Computed values

pristine ruthenium (0001) substrate, C atom (in C8H8O2Ru; bonded to H, 2 C and Ru; one of 4 alike) of reacted tricarbonyl(1,3-cyclohexadiene)ruthenium (split into C8H8O2Ru (on Ru) and CO (on Ru)), surface coverage 0.99 nm⁻² | PBEsol ΔSCF on r2SCAN+rVV10 geometries (remark: its lab check passed, but had no case like this; other products may be lower; a charge-transfer final state, so the main line may lie higher) | C 1s binding energy (referenced to the Fermi level, calibrated to one measured line) 284.12 eV
hydroxylated wurtzite ZnO(0001), with 5.6 bridging OH per nm², C atom (in C6H18N3Zr; bonded to 3 H and N; one of 6 alike) of the adsorbed product of the step O-H* + Zr(NMe2)4 → O-Zr(NMe2)3* + HNMe2, coverage 0.92 per nm² | HSE06 ΔSCF on r2SCAN+rVV10 geometries (remark: its lab check passed, but had no case like this; the slab has an unscreened polarization field; the slab's own field lowers the top's lines by roughly 0.2 eV against the substrate's; the product may have lower forms) | C 1s core-electron binding energy (CEBE) from the adsorbate-free substrate's vacuum level on a scale anchored to one measured line 288.67 eV
bare CoSi2(111), ending in a Si-Co-Si trilayer, C atom (in C4CoO4; bonded to O and Co; C-O 1.14 Å, C-Co 1.78 Å; one of 4 alike) of reacted Co2(CO)8 (split into 2 × C4CoO4 (on Co and Si)), coverage 0.91 per nm² | PBEsol ΔSCF on r2SCAN+rVV10 geometries (remark: its lab check passed, but had no case like this; other products may be lower) | C 1s binding energy (referenced to the Fermi level, calibrated to one measured line) 286.64 eV
gaseous carbonyl sulfide (COS), C atom (bonded to O and S), isolated molecule | r2SCAN ΔSCF on r2SCAN+rVV10 geometries | binding energy Eb of the carbon 1s level with respect to the vacuum level on a scale anchored to one measured peak 295.40 eV | C 1s chemical shift referenced to the carbon atom bonded to 4 H in the free CH₄ molecule 4.56 eV | C 1s binding-energy shift excluding final-state relaxation, relative to C coordinated to 4 H in gaseous CH₄ 4.91 eV | final-state contribution to the C 1s core-level shift relative to C bonded to 4 H in gas-phase CH₄ -0.35 eV
gaseous trimethoxy(methyl)silane (SiMe(OMe)3), C atom (bonded to 3 H and Si), isolated molecular species | r2SCAN ΔSCF on r2SCAN+rVV10 geometries | binding energy Eb of the carbon 1s level with respect to the vacuum level on a scale anchored to one measured peak 290.05 eV | C 1s chemical shift referenced to the carbon atom bonded to 4 H in the free CH₄ molecule -0.79 eV | C 1s binding-energy shift excluding final-state relaxation, relative to C coordinated to 4 H in gaseous CH₄ -0.04 eV | final-state contribution to the C 1s core-level shift relative to C bonded to 4 H in gas-phase CH₄ -0.75 eV
bare (010) surface of NiSi (space group Pnma, b < a and b < c), C atom (bonded to 3 H and N; one of 6 alike) of intact adsorbed SiH(NMe2)3, surface coverage 0.89 nm⁻² | PBEsol ΔSCF on r2SCAN+rVV10 geometries (remark: its lab check passed, but had no case like this; the thin slab distorts; the surface is metastable, as it has a lower form; at best metastable, as a reacted form is lower; the hole is probably overscreened in this small cell; a charge-transfer final state, so the main line may lie higher) | C 1s binding energy (referenced to the Fermi level, calibrated to one measured line) 286.57 eV
α-cristobalite SiO₂(101) surface with 4.9 single silanol groups per nm², C atom (in C2H6InO3; bonded to 3 H and In) of the adsorbed product of the step O-InMe2* + O3 → O-InMe(OOOMe)* (earlier: InMe3 binds at O-H and loses Me as CH4), surface coverage 0.61 nm⁻² | PBEsol ΔSCF on r2SCAN+rVV10 geometries (remark: its lab check passed, but had no case like this; the product may have lower forms) | C 1s core-electron binding energy (CEBE) from the adsorbate-free substrate's vacuum level on a scale anchored to one measured line 289.99 eV
Cl-covered Si(100)-p(2×1) with all dimers doubly occupied (one Cl per dimer Si), C atom (in C6H10; bonded to 2 C, and to Cl of the surface) of reacted 3-hexyne (turned into C6H10Cl (with Cl from the slab, on Si)), surface coverage 0.85 nm⁻² | HSE06 ΔSCF on r2SCAN+rVV10 geometries (remark: other products may be lower) | C 1s core-electron binding energy (CEBE) from the adsorbate-free substrate's vacuum level on a scale anchored to one measured line 290.91 eV
amorphous InGaZnO4 with 6.9 OH per nm², C atom (in C3H9Si; bonded to 3 H and Si; one of 3 alike) of the adsorbed product of the step O-H* + SiMe3(NMe2) → O-SiMe3* + HNMe2, coverage 0.86 per nm² | HSE06 ΔSCF on r2SCAN+rVV10 geometries (remark: its lab check passed, but had no case like this; one small patch, and a learned potential made the glass; the surface is metastable, as it has a lower form; the product may have lower forms) | C 1s core-electron binding energy (CEBE) from the adsorbate-free substrate's vacuum level on a scale anchored to one measured line 288.87 eV
gaseous propionic acid (EtCOOH), C atom (bonded to 3 H and C), isolated molecular species | PBEsol ΔSCF on r2SCAN+rVV10 geometries | binding energy Eb of the carbon 1s level with respect to the vacuum level on a scale anchored to one measured peak 290.95 eV | C 1s chemical shift referenced to the carbon atom bonded to 4 H in the free CH₄ molecule 0.11 eV
(0001) face of beta-Si₃N₄ bearing 6.0 NH₂ and 6.0 NH species per square nanometre, C atom (in C4H14N3Zr; bonded to 3 H and N; one of 4 alike) of the adsorbed product of the step N-Zr(NMe2)3* + NH3 → N-Zr(NH2)(NMe2)2* + HNMe2 (earlier: Zr(NMe2)4 binds at N-H and loses NMe2 as HNMe2), surface coverage 0.67 nm⁻² | r2SCAN ΔSCF on r2SCAN+rVV10 geometries (remark: its lab check passed, but had no case like this; the product may have lower forms) | C 1s core-electron binding energy (CEBE) from the adsorbate-free substrate's vacuum level on a scale anchored to one measured line 289.21 eV
hydroxylated monoclinic HfO2(-111), with 2.3 terminal OH and 2.3 bridging OH per nm², C atom (in CHO2; bonded to H and 2 O) of reacted HCOOH (split into CHO2 (on Hf) and H (on O)), coverage 0.76 per nm² | HSE06 ΔSCF on r2SCAN+rVV10 geometries (remark: its lab check passed, but had no case like this; other products may be lower; less sure, as electrons probably drifted into a level that the hole pulls down) | C 1s core-electron binding energy (CEBE) from the adsorbate-free substrate's vacuum level on a scale anchored to one measured line 294.25 eV
OH-terminated amorphous Al₂O₃ (7.2 OH nm⁻²), C atom (bonded to 3 H and Si) of intact adsorbed SiMeCl3, surface coverage 0.90 nm⁻² | PBEsol ΔSCF on r2SCAN+rVV10 geometries (remark: its lab check passed, but had no case like this; one small patch, and a learned potential made the glass; the surface is metastable, as it has a lower form; at best metastable, as a reacted form is lower; a bond of the surface opens) | C 1s core-electron binding energy (CEBE) from the adsorbate-free substrate's vacuum level on a scale anchored to one measured line 289.12 eV
clean C54 TiSi₂(001) surface, C atom (in CH3; bonded to 3 H, and to Si and Ti of the surface) of reacted GaMe3 (split into C2H6Ga (on Si and Ti) and CH3 (on Si and Ti)), surface coverage 0.64 nm⁻² | RPBE ΔSCF on r2SCAN+rVV10 geometries (remark: its lab check passed, but had no case like this; the thin slab distorts; the surface is metastable, as it has a lower form; other products may be lower) | C 1s binding energy (referenced to the Fermi level, calibrated to one measured line) 284.40 eV
bare TiN(100), C atom (bonded to O and W; one of 5 alike) of intact adsorbed W(CO)6, coverage 0.86 per nm² | r2SCAN ΔSCF on r2SCAN+rVV10 geometries (remark: its lab check passed, but had no case like this; a charge-transfer final state, so the main line may lie higher) | C 1s binding energy (referenced to the Fermi level, calibrated to one measured line) 286.53 eV
(2×2) phase of fcc-site O on Ir(111) at 1/4 ML coverage, C atom (in C10H9Ru; bonded to 2 C and Ru, and to Ir of the surface) of the adsorbed product of the step RuCp2 → C10H9Ru* + H* (RuCp2 dissociates at a C-H bond of a ring), surface coverage 0.98 nm⁻² | r2SCAN ΔSCF on r2SCAN+rVV10 geometries (remark: its lab check passed, but had no case like this; the product may have lower forms) | C 1s binding energy (referenced to the Fermi level, calibrated to one measured line) 283.58 eV
bare monoclinic ZrO2(-111), C atom (in C6H18N3Zr; bonded to 3 H and N; C-N 1.46 Å) of reacted Zr(NMe2)4 (split into C6H18N3Zr (on O and Zr) and C2H6N (on Zr)), coverage 0.75 per nm² | r2SCAN ΔSCF on r2SCAN+rVV10 geometries (remark: its lab check passed, but had no case like this; other products may be lower) | C 1s core-electron binding energy (CEBE) from the adsorbate-free substrate's vacuum level on a scale anchored to one measured line 289.97 eV
gaseous tris(acetylacetonato)gallium (Ga(acac)3), C atom (bonded to O and 2 C; one of 6 alike), isolated molecular species | HSE06 ΔSCF on r2SCAN+rVV10 geometries (remark: its lab check passed, but lacked some of these elements) | binding energy Eb of the carbon 1s level with respect to the vacuum level on a scale anchored to one measured peak 292.34 eV | C 1s chemical shift referenced to the carbon atom bonded to 4 H in the free CH₄ molecule 1.50 eV
gaseous trifluoroacetylacetone (enol) (Htfac), C atom (bonded to O and 2 C; C-O 1.24 Å, C-C 1.41 to 1.54 Å), isolated molecular species | RPBE ΔSCF on r2SCAN+rVV10 geometries | binding energy Eb of the carbon 1s level with respect to the vacuum level on a scale anchored to one measured peak 293.35 eV | C 1s chemical shift referenced to the carbon atom bonded to 4 H in the free CH₄ molecule 2.51 eV
H/Si₀.₅Ge₀.₅(100)-(2×1) with two H per dimer, one on each atom, C atom (in C2H5O2; bonded to 3 H and C) of reacted acetic acid (turned into C2H5O2 (with H from the slab, on Si)), surface coverage 0.82 nm⁻² | r2SCAN ΔSCF on r2SCAN+rVV10 geometries (remark: one random arrangement of the alloy; other products may be lower) | C 1s core-electron binding energy (CEBE) from the adsorbate-free substrate's vacuum level on a scale anchored to one measured line 289.94 eV
GaN(101̄0) with one NH₂ on each surface Ga atom and one H on each surface N atom, C atom (in C6H6N; bonded to N and 2 C) of the adsorbed product of the step NH2* + aniline → NHPh* + NH3, surface coverage 1.01 nm⁻² | PBEsol ΔSCF on r2SCAN+rVV10 geometries (remark: its lab check passed, but had no case like this; the product may have lower forms) | C 1s core-electron binding energy (CEBE) from the adsorbate-free substrate's vacuum level on a scale anchored to one measured line 289.55 eV
gaseous diethyltellurium (TeEt2), C atom (bonded to 3 H and C; one of 2 alike), isolated molecular species | PBEsol ΔSCF on r2SCAN+rVV10 geometries (remark: its lab check passed, but lacked some of these elements) | binding energy Eb of the carbon 1s level with respect to the vacuum level on a scale anchored to one measured peak 290.65 eV | C 1s chemical shift referenced to the carbon atom bonded to 4 H in the free CH₄ molecule -0.19 eV
bare W(110), C atom (bonded to 3 C and Ru) of intact adsorbed Ru(EtCp)2, coverage 0.88 per nm² | PBEsol ΔSCF on r2SCAN+rVV10 geometries (remark: its lab check passed, but had no case like this; partly dissociated, with a bond stretched by over 18%) | C 1s binding energy (referenced to the Fermi level, calibrated to one measured line) 284.80 eV
gaseous N,N'-di-tert-butylacetamidine (HtBu-amd), C atom (bonded to 2 N and C), isolated molecular species | HSE06 ΔSCF on r2SCAN+rVV10 geometries | binding energy Eb of the carbon 1s level with respect to the vacuum level on a scale anchored to one measured peak 292.03 eV | C 1s chemical shift referenced to the carbon atom bonded to 4 H in the free CH₄ molecule 1.19 eV